Relaxed structures from a DFT study of interstitial H near the interface of Al2SiO5 on GaN(0001)

They can include metastable forms and reference structures, such as a clean host or a free molecule. Learned potentials proposed many of the starting structures, and made any amorphous part.

A periodic cell (Al30Ga75H5N75O76Si15, charge +1), relaxed in r2SCAN:
276
Lattice="11.4785 0 0 -0.4415 11.47 0 0.5053 -0.5656 23.5528" pbc="T T T"
N 3.589 0.918 0.026
N 7.237 8.602 0.031
N 0.995 10.131 0.042
N 0.467 1.661 0.062
N 2.697 3.961 0.072
N 8.071 5.549 0.07
N 10.284 7.841 0.058
N 9.384 10.871 0.078
Ga 8.457 0.723 0.493
Ga 5.386 1.494 0.486
Ga 7.567 3.732 0.545
Ga 3.639 7.527 0.518
Ga 5.852 9.83 0.549
Ga 10.684 3.005 0.636
Ga 4.507 4.513 0.569
Ga 1.412 5.286 0.609
Ga 9.876 5.994 0.587
Ga 6.696 6.824 0.612
Ga 0.585 8.326 0.649
Ga 2.819 10.548 0.582
Ga 2.246 2.192 0.671
Ga 8.934 9.076 0.703
Ga -0.329 11.375 0.715
N 8.467 0.685 2.477
N 5.399 1.442 2.47
N 7.595 3.734 2.514
N 4.509 4.491 2.546
N 3.621 7.55 2.519
N 5.852 9.876 2.52
N 2.294 2.189 2.599
N 10.685 2.977 2.586
N 1.424 5.28 2.567
N 9.823 6.026 2.552
N 6.723 6.804 2.575
N 0.562 8.325 2.595
N 8.942 9.093 2.623
N 2.757 10.61 2.561
N -0.345 11.372 2.644
Ga 4.09 9.324 3.146
Ga 6.712 0.182 3.161
Ga 3.649 0.929 3.168
Ga 0.53 1.709 3.223
Ga 8.908 2.464 3.166
Ga 5.832 3.224 3.154
Ga 2.752 3.99 3.181
Ga 11.141 4.762 3.202
Ga 8.044 5.518 3.169
Ga 4.949 6.279 3.159
Ga 1.895 7.041 3.2
Ga 10.259 7.801 3.196
Ga 7.154 8.585 3.192
Ga 1.004 10.107 3.227
Ga 9.336 10.89 3.198
N 6.714 0.176 5.131
N 3.637 0.941 5.133
N 8.923 2.456 5.129
N 5.833 3.224 5.12
N 2.745 3.974 5.148
N 8.043 5.513 5.133
N 4.947 6.28 5.125
N 1.887 7.029 5.149
N 10.243 7.808 5.147
N 4.091 9.328 5.117
N 9.341 10.881 5.148
N 0.54 1.709 5.176
N 11.143 4.755 5.155
N 7.158 8.584 5.152
N 0.987 10.108 5.232
Ga 11.524 -0.052 5.744
Ga 0.536 8.254 5.724
Ga 2.821 10.627 5.731
Ga 8.471 0.688 5.79
Ga 5.396 1.456 5.775
Ga 2.313 2.203 5.806
Ga 10.68 2.979 5.783
Ga 7.595 3.729 5.761
Ga 4.511 4.502 5.765
Ga 1.435 5.247 5.787
Ga 9.806 6.019 5.768
Ga 6.708 6.789 5.758
Ga 3.65 7.554 5.785
Ga 8.92 9.09 5.783
Ga 5.839 9.857 5.783
N 8.499 0.678 7.744
N 5.372 1.453 7.729
N 10.697 2.964 7.739
N 7.598 3.723 7.719
N 4.498 4.503 7.722
N 1.436 5.259 7.739
N 9.827 6.027 7.715
N 6.702 6.789 7.712
N 3.642 7.56 7.739
N 0.55 8.277 7.707
N 8.934 9.09 7.743
N 5.821 9.861 7.743
N 2.781 10.611 7.736
N 11.543 -0.089 7.752
N 2.302 2.185 7.786
Ga 0.982 10.087 7.829
Ga 6.714 0.192 8.342
Ga 8.046 5.524 8.306
Ga 3.638 0.917 8.425
Ga 0.522 1.694 8.406
Ga 8.932 2.468 8.38
Ga 5.819 3.244 8.363
Ga 2.753 3.993 8.398
Ga 11.15 4.751 8.358
Ga 4.945 6.27 8.398
Ga 1.9 7.032 8.389
Ga 10.255 7.808 8.362
Ga 7.153 8.569 8.354
Ga 4.074 9.312 8.44
Ga 9.338 10.857 8.438
H 1.08 10.5 9.872
N 8.074 5.551 10.232
N 6.704 0.229 10.263
N 8.944 2.49 10.343
N 5.81 3.269 10.31
N 11.166 4.758 10.309
N 1.892 7.061 10.321
N 10.317 7.825 10.299
N 7.151 8.563 10.292
N 3.631 0.895 10.404
N 0.491 1.679 10.372
N 2.736 3.997 10.368
N 4.935 6.257 10.357
N 4.067 9.304 10.398
N 9.308 10.863 10.421
Ga 5.405 1.476 10.94
Ga 2.278 2.199 10.909
Ga 7.595 3.799 10.859
Ga 9.828 6.042 10.857
Ga 6.715 6.776 10.893
Ga 5.863 9.879 10.892
N 0.991 10.218 10.85
Ga 8.419 0.719 10.982
Ga 10.691 3.017 10.99
Ga 1.431 5.296 10.975
Ga 0.578 8.294 10.989
Ga 8.905 9.019 11.018
Ga 4.496 4.507 11.06
Ga 3.643 7.516 11.122
Ga 11.411 -0.007 11.177
Ga 2.916 10.606 11.264
H 9.029 8.677 12.498
O 6.078 10.356 12.588
O 7.56 3.846 12.705
O 9.788 5.693 12.702
O 6.84 6.423 12.679
O 8.331 1.101 12.847
O 5.439 1.818 12.8
O 2.219 2.085 12.767
O 0.961 8.148 12.789
O 11.096 3.175 12.893
O 4.151 4.162 12.924
O 1.182 5.454 12.87
O 3.564 7.065 12.892
O 11.049 0.413 12.982
O 3.423 10.377 12.99
Al 7.093 2.279 13.417
Al 11.128 4.851 13.506
Al 8.187 5.444 13.517
Al 0.604 1.812 13.564
Al 3.856 2.242 13.626
Al 2.147 6.663 13.805
Al 9.462 0.214 13.943
Si 6.441 10.088 14.102
O 8.134 10.107 14.055
Si 0.556 8.823 14.211
Al 6.343 7.056 14.287
O 1.343 10.213 14.429
Si 2.89 10.789 14.44
Si 4.273 4.77 14.458
O 10.494 8.893 14.482
O 8.119 7.05 14.627
O 5.915 8.661 14.614
O 3.446 0.894 14.661
O 5.563 5.601 14.843
O 8.78 4.485 14.874
Al 8.837 8.643 14.879
O 7.097 2.423 15.085
O 4.078 3.259 15.148
O 2.95 5.526 15.111
O 1.167 7.555 15.112
O 6.442 -0.268 15.153
O 0.786 1.767 15.232
O 11.201 5.266 15.279
O 9.713 0.796 15.508
O 3.55 10.286 15.899
Si 9.769 4.775 16.045
Al 0.1 6.771 16.457
O 8.642 9.24 16.452
Al 1.062 0.848 16.606
Si 6.666 2.459 16.583
Al 5.616 -0.351 16.672
O 5.298 1.544 16.848
Al 3.621 2.429 16.78
O 10.114 3.401 16.89
O 0.762 10.598 16.884
O 1.782 3.537 17.001
Al 2.788 5.075 16.987
O 9.694 6.138 16.962
Al 9.49 1.409 17.057
O 6.619 3.916 17.223
O 2.686 1.005 17.335
O 1.462 6.2 17.441
O 11.158 8.17 17.416
Al 2.659 10.669 17.442
O 7.758 1.615 17.529
Al 0.247 3.267 17.738
O 3.889 6.636 17.697
O 6.707 6.808 17.73
O 4.021 3.917 17.758
O 6.528 10.147 17.76
O 11.311 1.414 17.911
Si 8.143 9.721 17.855
Si 0.388 9.446 17.984
Al 8.426 6.755 18.235
O 2.023 9.085 18.221
O 4.217 10.846 18.248
O 9.356 -0.258 18.258
Si 5.32 6.922 18.526
Al 2.412 7.353 18.46
Al 5.576 4.104 18.599
O 8.426 8.462 18.852
O 11.323 4.112 19.211
Al 5.446 10.083 19.231
O 11.238 10.214 19.222
Al 10.744 0.166 19.271
O 8.818 5.316 19.267
O 4.96 8.324 19.287
Al 7.537 1.727 19.385
O 9.166 2.542 19.42
O 6.202 2.825 19.636
O 5.389 5.605 19.552
Si 9.744 4.091 19.667
O 7.091 0.08 19.968
O 2.066 6.975 20.06
O 10.676 0.907 20.922
O 5.356 10.028 21.095
O 1.745 -0.372 21.305
O 7.667 1.975 21.337
O 1.417 2.56 21.294
O 10.091 3.813 21.297
O 2.329 4.722 21.29
O 9.39 7.297 21.293
O 6.355 7.498 21.34
O 8.051 9.862 21.348
O 4.611 2.603 21.41
O 2.934 9.053 21.365
Si 6.24 2.934 21.503
Al 0.454 4.225 21.524
O 6.699 4.477 21.496
Al 5.672 5.874 21.496
O 0.282 6.019 21.463
Si 2.42 6.348 21.492
O 4.052 6.679 21.506
Al 4.611 8.436 21.516
O 0.234 8.647 21.451
Si 6.762 10.805 21.482
Al 9.432 2.139 21.553
Al 7.934 8.14 21.676
Al 0.831 0.989 21.759
Al 3.05 3.2 21.776
Si 10.876 7.312 21.85
Si 1.521 9.591 21.813
H 4.046 0.348 22.558
H 8.533 4.991 22.602
H 9.896 10.233 22.611
N 7.182 -0.342 23.256
N 9.462 1.93 23.44
N 6.314 2.689 23.413
N 2.313 6.515 23.367
N 11.691 4.161 23.489
N 5.477 5.711 23.523
N 4.631 8.734 23.494

A periodic cell (Al30Ga75H5N75O76Si15, charge +1), relaxed in r2SCAN:
276
Lattice="11.4785 0 0 -0.4415 11.47 0 0.5053 -0.5656 23.5528" pbc="T T T"
N 3.589 0.927 0.027
N 7.238 8.612 0.048
N 0.994 10.14 0.038
N 0.472 1.668 0.062
N 2.698 3.969 0.083
N 8.075 5.559 0.075
N 10.281 7.851 0.06
N 9.382 10.875 0.078
Ga 8.458 0.726 0.497
Ga 5.386 1.498 0.491
Ga 7.571 3.741 0.545
Ga 3.638 7.537 0.539
Ga 10.689 3.01 0.644
Ga 4.511 4.521 0.575
Ga 1.418 5.302 0.621
Ga 9.876 6.011 0.604
Ga 6.696 6.832 0.624
Ga 5.847 9.837 0.564
Ga 2.817 10.558 0.587
Ga 2.248 2.198 0.684
Ga 0.584 8.336 0.652
Ga 8.938 9.085 0.723
Ga -0.33 11.383 0.716
N 8.471 0.692 2.481
N 5.399 1.451 2.475
N 7.597 3.75 2.513
N 4.515 4.507 2.548
N 3.618 7.568 2.539
N 5.847 9.885 2.533
N 2.298 2.199 2.612
N 10.692 2.988 2.591
N 1.429 5.305 2.575
N 9.825 6.05 2.567
N 6.725 6.82 2.584
N 0.562 8.339 2.589
N 8.948 9.107 2.643
N 2.759 10.621 2.553
N -0.343 11.385 2.637
Ga 6.715 0.192 3.165
Ga 3.648 0.927 3.186
Ga 0.532 1.71 3.237
Ga 8.908 2.476 3.158
Ga 5.833 3.234 3.154
Ga 2.754 4.008 3.178
Ga 11.145 4.779 3.199
Ga 8.046 5.534 3.175
Ga 4.949 6.296 3.167
Ga 1.885 7.071 3.229
Ga 10.275 7.825 3.23
Ga 7.158 8.601 3.205
Ga 4.08 9.347 3.177
Ga 1.007 10.12 3.23
Ga 9.352 10.905 3.221
N 6.72 0.187 5.133
N 8.919 2.475 5.116
N 5.832 3.236 5.119
N 2.75 4.007 5.14
N 11.146 4.778 5.147
N 8.046 5.536 5.142
N 4.953 6.303 5.133
N 3.636 0.931 5.15
N 0.543 1.712 5.19
N 1.87 7.075 5.183
N 10.269 7.842 5.187
N 7.161 8.606 5.167
N 4.073 9.362 5.152
N 0.991 10.127 5.185
N 9.368 10.902 5.176
Ga 10.679 2.998 5.748
Ga 11.583 -0.077 5.808
Ga 8.48 0.705 5.776
Ga 5.393 1.461 5.77
Ga 2.329 2.225 5.775
Ga 7.594 3.746 5.753
Ga 4.516 4.522 5.758
Ga 1.434 5.28 5.779
Ga 9.817 6.045 5.763
Ga 6.712 6.813 5.766
Ga 3.647 7.576 5.79
Ga 0.558 8.352 5.829
Ga 8.927 9.113 5.796
Ga 5.831 9.875 5.79
Ga 2.752 10.625 5.822
N 8.49 0.71 7.728
N 5.379 1.464 7.726
N 2.336 2.228 7.745
N 10.68 3.009 7.7
N 7.593 3.743 7.713
N 4.513 4.526 7.717
N 1.437 5.281 7.733
N 9.825 6.045 7.714
N 6.71 6.819 7.733
N 3.647 7.57 7.742
N 11.585 -0.057 7.786
N 0.564 8.369 7.802
N 8.937 9.12 7.774
N 5.827 9.873 7.761
N 2.729 10.615 7.805
Ga 6.717 0.206 8.341
Ga 0.543 1.763 8.274
Ga 11.153 4.774 8.341
Ga 8.047 5.537 8.298
Ga 10.271 7.818 8.343
Ga 3.638 0.924 8.399
Ga 8.933 2.491 8.354
Ga 5.817 3.252 8.352
Ga 2.767 4.022 8.374
Ga 4.947 6.29 8.396
Ga 1.896 7.058 8.377
Ga 7.158 8.596 8.365
Ga 4.062 9.332 8.428
Ga 9.368 10.927 8.389
Ga 0.963 10.156 8.495
N 0.554 1.869 10.242
N 8.063 5.537 10.229
N 6.709 0.227 10.269
N 8.943 2.5 10.326
N 5.803 3.257 10.306
N 2.762 4.014 10.35
N 11.169 4.76 10.3
N 1.918 7.017 10.314
N 10.287 7.782 10.313
N 9.295 10.914 10.347
H 0.353 0.892 10.411
N 3.626 0.894 10.382
N 4.947 6.261 10.36
N 7.16 8.57 10.377
N 4.063 9.293 10.383
N 0.934 10.13 10.555
Ga 7.58 3.787 10.847
Ga 8.935 9.058 10.831
Ga 5.394 1.459 10.932
Ga 2.335 2.228 10.881
Ga 9.814 6.003 10.851
Ga 6.716 6.754 10.901
Ga 0.607 8.23 10.946
Ga 5.824 9.901 10.916
Ga 8.432 0.736 10.957
Ga 10.668 3.032 10.978
Ga 1.441 5.274 10.967
Ga 4.507 4.51 11.053
Ga 3.65 7.515 11.124
Ga 2.798 10.575 11.134
Ga 10.827 10.707 11.535
H 10.015 9.391 12.246
O 5.964 10.365 12.625
O 2.204 2.083 12.731
O 7.557 3.817 12.697
O 9.786 5.674 12.702
O 6.861 6.404 12.684
O 8.32 1.067 12.837
O 5.432 1.795 12.795
O 0.959 8.112 12.759
O 11.081 3.148 12.871
O 4.151 4.135 12.916
O 1.192 5.414 12.868
O 3.582 7.04 12.892
O 3.279 10.351 12.886
O 11.031 0.378 12.984
Al 7.083 2.252 13.408
Al 0.6 1.787 13.526
Al 11.13 4.824 13.499
Al 8.188 5.4 13.518
Al 3.841 2.203 13.604
Al 2.181 6.602 13.806
Al 9.422 0.173 13.942
O 8.159 9.988 13.902
Si 6.449 10.035 14.086
Si 0.554 8.738 14.198
Al 6.339 7.006 14.294
O 1.287 10.157 14.42
Si 2.838 10.743 14.372
Si 4.286 4.715 14.457
O 10.49 8.712 14.491
O 3.404 0.844 14.602
O 8.112 7.005 14.642
O 5.921 8.615 14.609
O 5.581 5.54 14.838
O 8.789 4.443 14.865
Al 8.83 8.587 14.896
O 7.1 2.392 15.076
O 4.079 3.202 15.134
O 2.97 5.479 15.112
O 1.206 7.498 15.096
O 6.546 -0.325 15.176
O 0.759 1.733 15.198
O 11.205 5.233 15.272
O 9.678 0.735 15.507
O 3.549 10.254 15.823
Si 9.774 4.739 16.038
Al 0.105 6.74 16.441
O 8.616 9.33 16.393
Al 5.635 -0.384 16.65
Al 1.068 0.833 16.581
Si 6.673 2.432 16.576
O 5.307 1.507 16.825
Al 3.633 2.404 16.779
O 10.117 3.358 16.87
O 0.764 10.581 16.86
O 1.787 3.503 16.989
Al 2.79 5.046 16.989
O 9.694 6.102 16.953
Al 9.492 1.375 17.055
O 6.613 3.891 17.21
O 2.698 0.973 17.294
O 1.463 6.172 17.435
O 11.156 8.155 17.372
Al 2.661 10.63 17.379
O 7.763 1.6 17.53
Al 0.248 3.24 17.727
O 3.891 6.608 17.691
O 6.71 6.784 17.722
O 4.026 3.891 17.752
Si 8.149 9.722 17.838
O 6.534 10.133 17.771
O 11.322 1.388 17.896
Si 0.39 9.424 17.956
Al 8.429 6.723 18.232
O 2.024 9.054 18.179
O 4.213 10.8 18.198
O 9.363 -0.265 18.263
Si 5.322 6.904 18.52
Al 2.415 7.328 18.454
Al 5.582 4.092 18.596
O 8.465 8.442 18.786
O 11.32 4.107 19.176
Al 5.435 10.068 19.223
O 11.244 10.187 19.199
Al 10.76 0.146 19.272
O 8.818 5.298 19.27
O 4.963 8.308 19.268
Al 7.542 1.723 19.39
O 9.173 2.531 19.418
O 5.391 5.593 19.549
O 6.207 2.821 19.636
Si 9.756 4.078 19.662
O 7.077 0.082 19.968
O 2.063 6.966 20.055
O 10.685 0.898 20.917
O 5.344 10.022 21.085
O 1.744 -0.372 21.294
O 7.674 1.979 21.337
O 1.419 2.568 21.302
O 10.111 3.802 21.29
O 2.326 4.729 21.305
O 9.383 7.304 21.293
O 6.354 7.5 21.344
O 8.037 9.854 21.332
O 4.613 2.616 21.41
O 0.229 8.65 21.449
O 2.927 9.042 21.363
Si 6.244 2.937 21.511
O 6.702 4.48 21.499
Al 5.673 5.876 21.505
O 0.27 6.021 21.465
Si 2.424 6.356 21.496
O 4.055 6.679 21.5
Al 4.607 8.436 21.535
Si 6.751 10.8 21.478
Al 9.44 2.133 21.555
Al 0.458 4.233 21.558
Al 7.929 8.14 21.701
Al 0.838 0.993 21.761
Al 3.052 3.208 21.787
Si 1.518 9.592 21.812
Si 10.869 7.317 21.853
H 4.044 0.361 22.559
H 8.54 5.007 22.607
H 9.894 10.231 22.612
N 7.179 -0.341 23.252
N 9.467 1.934 23.442
N 6.317 2.694 23.414
N 2.315 6.527 23.368
N 11.692 4.173 23.508
N 5.477 5.722 23.53
N 4.63 8.74 23.498

A periodic cell (Al30Ga75H5N75O76Si15, charge +1), relaxed in r2SCAN:
276
Lattice="11.4785 0 0 -0.4415 11.47 0 0.5053 -0.5656 23.5528" pbc="T T T"
N 3.58 0.934 0.029
N 7.23 8.615 0.045
N 0.986 10.144 0.04
N 0.46 1.676 0.056
N 2.691 3.976 0.082
N 8.068 5.562 0.08
N 10.274 7.854 0.062
N 9.37 10.88 0.074
Ga 8.45 0.734 0.495
Ga 5.38 1.505 0.487
Ga 7.565 3.743 0.547
Ga 3.631 7.541 0.533
Ga 10.679 3.015 0.642
Ga 4.502 4.525 0.578
Ga 1.41 5.305 0.624
Ga 9.871 6.012 0.604
Ga 6.69 6.836 0.623
Ga 0.578 8.336 0.646
Ga 5.842 9.841 0.559
Ga 2.81 10.563 0.581
Ga 2.234 2.206 0.675
Ga 8.93 9.088 0.718
Ga -0.343 11.391 0.703
N 8.46 0.697 2.482
N 5.395 1.456 2.473
N 7.593 3.75 2.518
N 3.612 7.57 2.541
N 5.84 9.887 2.534
N 2.28 2.209 2.603
N 10.682 2.991 2.593
N 4.504 4.508 2.557
N 1.421 5.307 2.582
N 9.82 6.046 2.569
N 6.718 6.818 2.587
N 0.554 8.334 2.583
N 8.94 9.107 2.64
N 2.747 10.63 2.556
N -0.362 11.394 2.622
Ga 6.707 0.195 3.163
Ga 3.639 0.952 3.159
Ga 0.52 1.711 3.237
Ga 8.905 2.476 3.168
Ga 5.83 3.238 3.155
Ga 2.743 4.01 3.186
Ga 11.138 4.776 3.209
Ga 8.042 5.533 3.177
Ga 4.942 6.296 3.168
Ga 1.879 7.071 3.229
Ga 10.268 7.82 3.223
Ga 7.151 8.599 3.201
Ga 4.073 9.35 3.163
Ga 0.977 10.122 3.197
Ga 9.338 10.907 3.214
N 6.71 0.185 5.137
N 3.628 0.976 5.121
N 8.92 2.469 5.132
N 5.832 3.237 5.123
N 8.046 5.531 5.144
N 4.945 6.302 5.141
N 0.946 10.129 5.147
N 0.533 1.705 5.191
N 2.738 4.005 5.153
N 11.145 4.769 5.161
N 1.872 7.078 5.189
N 10.266 7.834 5.178
N 7.149 8.6 5.165
N 4.051 9.378 5.156
N 9.348 10.899 5.165
Ga 2.704 10.678 5.674
Ga 11.549 -0.075 5.814
Ga 8.473 0.699 5.789
Ga 5.389 1.463 5.766
Ga 2.3 2.23 5.801
Ga 10.683 2.988 5.781
Ga 7.597 3.742 5.761
Ga 4.507 4.513 5.759
Ga 1.43 5.284 5.794
Ga 9.817 6.041 5.772
Ga 6.711 6.802 5.766
Ga 3.645 7.582 5.785
Ga 0.551 8.353 5.815
Ga 8.925 9.106 5.782
Ga 5.822 9.872 5.777
N 8.483 0.694 7.745
N 5.382 1.442 7.723
N 10.697 2.987 7.736
N 7.6 3.729 7.721
N 4.503 4.484 7.72
N 1.446 5.286 7.749
N 9.837 6.038 7.72
N 6.712 6.793 7.73
N 8.964 9.097 7.745
H 3.015 9.826 7.721
N 2.56 10.732 7.668
N 11.519 -0.071 7.786
N 2.305 2.199 7.78
N 3.668 7.552 7.76
N 0.585 8.366 7.781
N 5.879 9.856 7.753
Ga 8.065 5.522 8.314
Ga 6.723 0.203 8.366
Ga 3.652 0.949 8.419
Ga 0.515 1.708 8.395
Ga 8.94 2.478 8.376
Ga 5.831 3.232 8.364
Ga 2.748 4.002 8.399
Ga 11.158 4.763 8.362
Ga 4.974 6.208 8.412
Ga 1.892 7.06 8.416
Ga 10.291 7.812 8.364
Ga 7.24 8.553 8.374
Ga 9.326 10.882 8.433
Ga 0.873 10.153 8.49
Ga 4.44 9.031 8.637
N 8.08 5.545 10.24
N 6.722 0.221 10.285
N 8.956 2.491 10.337
N 5.819 3.255 10.31
N 11.176 4.755 10.313
N 1.911 7.051 10.345
N 10.317 7.808 10.301
N 7.154 8.565 10.318
N 3.646 0.895 10.376
N 0.506 1.689 10.359
N 2.748 3.998 10.369
N 4.945 6.247 10.373
N 9.312 10.854 10.414
N 4.12 9.27 10.46
N 0.979 10.166 10.484
Ga 2.289 2.197 10.891
Ga 7.603 3.79 10.86
Ga 9.838 6.035 10.865
Ga 6.729 6.767 10.911
Ga 8.454 0.723 10.981
Ga 5.411 1.459 10.953
Ga 10.705 3.007 10.988
Ga 1.436 5.29 10.983
Ga 0.585 8.315 10.963
Ga 8.934 9.013 11.022
Ga 5.904 9.9 10.98
Ga 11.486 -0.059 11.068
Ga 4.508 4.489 11.067
Ga 2.812 10.585 11.123
Ga 3.639 7.48 11.179
H 9.032 8.641 12.497
O 2.24 2.086 12.746
O 7.572 3.833 12.704
O 9.794 5.676 12.707
O 6.835 6.406 12.694
O 6 10.415 12.664
O 8.362 1.093 12.844
O 5.459 1.82 12.8
O 0.954 8.183 12.761
O 11.096 0.372 12.913
O 11.106 3.156 12.887
O 4.162 4.159 12.932
O 1.186 5.448 12.88
O 3.574 7.057 12.944
O 3.295 10.387 12.877
Al 7.117 2.265 13.421
Al 0.624 1.78 13.525
Al 11.133 4.829 13.51
Al 8.194 5.43 13.52
Al 3.87 2.234 13.616
Al 2.155 6.628 13.839
Al 9.514 0.184 13.903
O 8.15 10.089 14.018
Si 6.467 10.091 14.139
Si 0.551 8.815 14.195
Al 6.353 7.041 14.308
O 1.333 10.2 14.447
Si 2.876 10.773 14.378
Si 4.283 4.753 14.473
O 10.493 8.88 14.487
O 3.474 0.869 14.62
O 8.13 7.032 14.63
O 5.944 8.654 14.624
O 8.777 4.468 14.875
O 5.566 5.59 14.864
Al 8.839 8.629 14.873
O 7.101 2.414 15.087
O 4.085 3.237 15.15
O 2.953 5.5 15.128
O 1.155 7.536 15.094
O 6.507 -0.272 15.206
O 0.803 1.743 15.195
O 11.2 5.247 15.282
O 9.741 0.763 15.478
O 3.559 10.27 15.845
Si 9.767 4.755 16.046
O 8.606 9.244 16.432
Al 0.09 6.759 16.453
Al 1.061 0.84 16.583
Si 6.673 2.449 16.586
Al 5.613 -0.361 16.676
Al 3.629 2.416 16.782
O 5.305 1.534 16.857
O 10.109 3.375 16.879
O 0.752 10.591 16.878
Al 9.493 1.373 17.027
O 1.774 3.519 17.005
Al 2.778 5.056 17
O 9.691 6.118 16.963
O 6.616 3.906 17.225
O 2.692 0.985 17.297
O 1.456 6.192 17.437
O 11.145 8.164 17.4
Al 2.651 10.642 17.39
O 7.774 1.613 17.53
Al 11.714 3.251 17.737
O 3.884 6.623 17.702
O 6.701 6.802 17.733
O 4.017 3.904 17.763
Si 8.136 9.711 17.85
O 6.523 10.138 17.778
O 11.31 1.399 17.897
Si 0.381 9.436 17.974
O 9.361 -0.27 18.243
Al 8.422 6.746 18.236
O 2.016 9.068 18.193
O 4.199 10.817 18.224
Si 5.314 6.915 18.53
Al 2.407 7.343 18.458
Al 5.574 4.101 18.602
O 8.437 8.453 18.838
O 11.311 4.115 19.194
Al 5.428 10.076 19.231
O 11.237 10.2 19.217
Al 10.745 0.155 19.265
O 8.81 5.316 19.276
O 4.951 8.316 19.291
Al 7.535 1.731 19.389
O 9.159 2.548 19.45
O 6.2 2.828 19.642
O 5.385 5.601 19.557
Si 9.744 4.097 19.674
O 7.08 0.087 19.968
O 2.059 6.977 20.06
O 10.674 0.907 20.913
O 5.343 10.033 21.093
O 1.74 -0.364 21.301
O 7.657 1.974 21.349
O 1.412 2.574 21.299
O 10.1 3.822 21.303
O 2.322 4.733 21.302
O 9.379 7.305 21.299
O 6.349 7.504 21.349
O 8.037 9.866 21.346
O 4.606 2.616 21.416
O 2.924 9.052 21.367
Al 9.427 2.146 21.545
Si 6.236 2.94 21.512
O 6.695 4.483 21.506
Al 5.668 5.88 21.505
O 0.273 6.029 21.47
Si 2.416 6.36 21.497
O 4.048 6.683 21.508
Al 4.604 8.441 21.523
O 0.224 8.655 21.453
Si 6.75 10.812 21.481
Al 0.451 4.238 21.551
Al 7.925 8.147 21.691
Al 0.827 0.999 21.753
Al 3.045 3.213 21.785
Si 1.513 9.599 21.813
Si 10.865 7.321 21.855
H 4.037 0.368 22.56
H 8.534 5.009 22.612
H 9.873 10.236 22.608
N 7.172 -0.335 23.258
N 9.458 1.941 23.439
N 6.309 2.701 23.421
N 2.309 6.529 23.371
N 11.687 4.177 23.508
N 5.47 5.724 23.536
N 4.623 8.745 23.499
